Simulation summary

* Ir(EtCp)(cod) adsorbed on Ir(111), cod: 1,5-cyclooctadiene: optB88-vdW//rev-vdW-DF2 (remark: the same calculation in rev-vdW-DF2 missed its lab check) chemisorption or physisorption energy (negative if bound) -1.46 eV, ΔE_f (vs. Ir(s), CH4(g), H2(g)) 13.91 eV
* GaMe3 adsorbed on amorphous SiO2 with 4.1 OH per nm², coverage 0.69 per nm², intact: ωB97M-V//r2SCAN+rVV10 (remark: the same calculation in r2SCAN+rVV10 missed its lab check; one small patch, and a learned potential made the glass; the surface is metastable, as it has a lower form) E_slab+ads − E_slab − E_ads,free -0.80 eV
* CO adsorbed on bare Ru(0001), coverage 0.99 per nm², intact: rev-vdW-DF2 (remark: the same calculation in r2SCAN+rVV10 missed its lab check) E_slab+ads − E_slab − E_ads,free -2.03 eV
* SiCl4 adsorbate on a bare hexagonal La2O3(0001) slab, coverage 0.83 per nm², intact: r2SCAN+rVV10 (remark: not checked against measurements; at best metastable, as a reacted form is lower in r2SCAN+rVV10) E_slab+ads − E_slab − E_ads,free -1.75 eV
* MoCl5 on β-Mo2N(001) with both Mo and N atoms in the terminating layer: r2SCAN+rVV10//rev-vdW-DF2 (remark: the same calculation in rev-vdW-DF2 missed its lab check; may include the slab's own magnetism) chemisorption or physisorption energy (negative if bound) -7.54 eV, ΔE_f (vs. Mo(s), HCl(g), H2(g)) -8.31 eV
* iPrOH adsorbed on TiN(111), with a full layer of O in the places of the next N, coverage 1.08 per nm², intact: rev-vdW-DF2 (remark: not checked against measurements; an idealized termination; a bond of the surface opens) E_slab+ads − E_slab − E_ads,free -0.54 eV
* SiH4/β-Si3N4(0001) (clean surface), coverage 0.67 per nm², intact: CCSD(T)-corrected RPA+rSE//r2SCAN+rVV10 (remark: not checked against measurements; the surface is metastable, as it has a lower form; at best metastable, as a reacted form is lower in r2SCAN+rVV10) E_slab+ads − E_slab − E_ads,free -0.86 eV
* MoH2Cp2 adsorbed on Si-terminated Mo3Si(110): r2SCAN+rVV10//rev-vdW-DF2 (remark: the same calculation in rev-vdW-DF2 missed its lab check) chemisorption or physisorption energy (negative if bound) -1.45 eV, ΔE_f (vs. Mo(s), CH4(g), H2(g)) 11.72 eV
* Ni(iPr-amd)2 adsorbed on Al/Ni-terminated NiAl(110) precovered with 21.9 Ni per nm², 1.64 nm² cell, iPr-amd: N,N'-diisopropylacetamidinate: RPBE//rev-vdW-DF2 (remark: the same calculation in rev-vdW-DF2 missed its lab check on clean surfaces; may include the slab's own magnetism) chemisorption or physisorption energy (negative if bound) -0.48 eV
* SiI4* on Si-terminated t-MoSi2(112): rev-vdW-DF2 (remark: this method missed its lab check; an adsorbate has partly split; some starts fell apart, so it may be short-lived) chemisorption or physisorption energy (negative if bound) -2.08 eV, formation energy referenced to gas-phase HI, SiH4 and H2 -4.74 eV
* O2 adsorbed on amorphous HfO2 with 6.7 OH per nm², coverage 0.84 per nm², intact: rev-vdW-DF2//r2SCAN+rVV10 (remark: not checked against measurements; one small patch, and a learned potential made the glass) E_slab+ads − E_slab − E_ads,free -0.20 eV
* Al(N(CH3)2)2(acac) adsorbed on Al-terminated θ-CuAl2(001), acac: acetylacetonate: optB88-vdW//rev-vdW-DF2 (remark: the same calculation in rev-vdW-DF2 missed its lab check) chemisorption or physisorption energy (negative if bound) -2.92 eV, ΔE_f (vs. Al(s), CH4(g), H2O(g), NH3(g), H2(g)) 3.40 eV
* MoO2Cl2 on a Si(100)-(2×1) slab whose dimers each hold one NH2 and one H, with all NH2 on the same side of the row, coverage 0.85 per nm², intact: HSE06-D3//r2SCAN+rVV10 (remark: not checked against measurements; at best metastable, as a reacted form is lower in r2SCAN+rVV10) E_slab+ads − E_slab − E_ads,free -1.35 eV
* CHF3 adsorbed on bare monoclinic ZrO2(-111), coverage 0.75 per nm², intact: HSE06-D3//r2SCAN+rVV10 (remark: not checked against measurements) E_slab+ads − E_slab − E_ads,free -0.60 eV
* NH3/NiSi(010) adsorption system, bare substrate, Pnma axes with b < a and b < c, coverage 0.89 per nm², intact: rev-vdW-DF2 (remark: not checked against measurements; the thin slab distorts; the surface is metastable, as it has a lower form) E_slab+ads − E_slab − E_ads,free -1.13 eV
* AlMe2Cl adsorbed on Ge(111), with one H on each top Ge atom, coverage 0.80 per nm², intact: r2SCAN+rVV10 (remark: not checked against measurements; counts from the monomer, though the vapour can be largely dimers) E_slab+ads − E_slab − E_ads,free -0.50 eV